1. WV [Cmmm]: DFT-r2SCAN Bader partial charge averaged over V sites 0.64 e, Bader partial charge averaged over W sites -0.64 e
2. Sn6PdRh [C2/m]: DFT-r2SCAN Bader partial charge averaged over Rh sites -0.85 e, Bader partial charge averaged over Pd sites -0.75 e, Bader partial charge averaged over Sn sites 0.27 e
3. Ni5Pd5Pt2 [C2/m]: DFT-r2SCAN Bader partial charge averaged over Ni sites 0.35 e, Bader partial charge averaged over Pd sites -0.15 e, Bader partial charge averaged over Pt sites -0.49 e
4. Rb6PbF12 [R-3]: DFT-r2SCAN Bader partial charge averaged over Rb sites 0.91 e, Bader partial charge averaged over Pb sites 2.48 e, Bader partial charge averaged over F sites -0.66 e
5. Sc2Y2CSb2 [I4/mmm]: DFT-r2SCAN Bader partial charge averaged over Y sites 1.63 e, Bader partial charge averaged over Sc sites 1.54 e, Bader partial charge averaged over C sites -2.26 e, Bader partial charge averaged over Sb sites -2.04 e
6. MgMnCm2O6 [P21/c]: r2SCAN+U Bader partial charge averaged over Mg sites 1.75 e, Bader partial charge averaged over Mn sites 2.00 e, Bader partial charge averaged over Cm sites 2.12 e, Bader partial charge averaged over O sites -1.33 e
7. YScO2Te [P21/m]: DFT-r2SCAN Bader partial charge averaged over Y sites 2.12 e, Bader partial charge averaged over Sc sites 2.01 e, Bader partial charge averaged over O sites -1.40 e, Bader partial charge averaged over Te sites -1.32 e
8. Ba7SnBi2O2 [I4/mmm]: r2SCAN+rVV10 Bader partial charge averaged over Ba sites 1.27 e, Bader partial charge averaged over Sn sites -2.16 e, Bader partial charge averaged over Bi sites -1.86 e, Bader partial charge averaged over O sites -1.49 e
9. SnZn5Rh6 [Cmmm]: DFT-r2SCAN Bader partial charge averaged over Rh sites -0.53 e, Bader partial charge averaged over Zn sites 0.47 e, Bader partial charge averaged over Sn sites 0.83 e
10. SrBeGeO4 [I-4]: DFT-r2SCAN Bader partial charge averaged over Sr sites 1.66 e, Bader partial charge averaged over Be sites 1.76 e, Bader partial charge averaged over Ge sites 2.46 e, Bader partial charge averaged over O sites -1.47 e
11. Ni2CuSbO6 [P1]: r2SCAN+U Bader partial charge averaged over Cu sites 1.28 e, Bader partial charge averaged over Ni sites 1.40 e, Bader partial charge averaged over Sb sites 3.00 e, Bader partial charge averaged over O sites -1.18 e
12. AlBiSe2 [C2/c]: r2SCAN+rVV10 Bader partial charge averaged over Bi sites 0.42 e, Bader partial charge averaged over Al sites 2.25 e, Bader partial charge averaged over Se sites -1.34 e
13. InMnLiCl6 [P42nm]: r2SCAN+U Bader partial charge averaged over Li sites 0.92 e, Bader partial charge averaged over Mn sites 1.48 e, Bader partial charge averaged over In sites 1.77 e, Bader partial charge averaged over Cl sites -0.69 e
14. BiZnInF6 [P312]: DFT-r2SCAN Bader partial charge averaged over Bi sites 2.23 e, Bader partial charge averaged over Zn sites 1.51 e, Bader partial charge averaged over In sites 0.98 e, Bader partial charge averaged over F sites -0.79 e
15. GaNa3B4O9 [P21/m]: DFT-r2SCAN Bader partial charge averaged over Na sites 0.89 e, Bader partial charge averaged over Ga sites 1.95 e, Bader partial charge averaged over B sites 2.42 e, Bader partial charge averaged over O sites -1.59 e
16. SnVO5P [P-1]: r2SCAN+U Bader partial charge averaged over Sn sites 1.48 e, Bader partial charge averaged over V sites 2.02 e, Bader partial charge averaged over P sites 3.88 e, Bader partial charge averaged over O sites -1.48 e